Crystal & Symmetry & Case & Method & Remark & Result \\
\hline
Cu1 Hf1 Zn4 & P6/mmm & - & OFR2 & doubtful: it includes the strain energy of another functional's geometry & ΔH_f -0.1 eV/atom \\
Cs1 Na1 S1 & R-3m & - & mBEEF & - & calculated minimum direct band gap 2.582 eV \\
Zr2InAlC & P4/mmm & - & hybrid DFT (HSE06) & - & calculated band gap E_g 0.0 eV \\
RuCuAl2 & P63mc & - & TM & - & volume 14 Å3/atom \\
TiAu4Ag & C2/m & - & DFT (r2SCAN) & without LO-TO splitting & highest-frequency Γ mode without LO–TO splitting 195 cm^-1 \\
Ba1 Bi2 Ca2 & P-3m1 & - & DFT (r2SCAN) & - & calculated minimum direct band gap 1.727 eV \\
Ge2Sn4SiC & Amm2 & +1.6% uniaxial strain along [100], other dimensions held & hybrid DFT (HSE06) & - & calculated band gap E_g 0.0 eV \\
Co1 Ga3 La1 & I4mm & - & MS1 & doubtful: it includes the strain energy of another functional's geometry & ΔH_f -0.5 eV/atom \\
Hg2 Se4 Si1 & I-4 & - & WC & doubtful: it includes the strain energy of another functional's geometry & ΔH_f -0.3 eV/atom \\
ZrMn2 & I4/mmm & on the lattice of VMn2 & MS-B86bl & - & calculated band gap E_g 0.0 eV \\
Ag1 Cu1 Na2 Se2 & P-6m2 & - & PET-OMat-S (machine-learned potential) & - & elastic tensor component C44 9.28 GPa; Poisson's ratio ν_H in the Hill approximation 0.314; longitudinal sound speed in the polycrystalline material 3.313 km/s; shear sound speed (polycrystalline) 1.724 km/s; Debye temperature (elastic) 204.5 K \\
Ag1 Li1 O2 & C2/m & - & MACE-MPA-0 (machine-learned potential) & - & volume 11 Å3/atom \\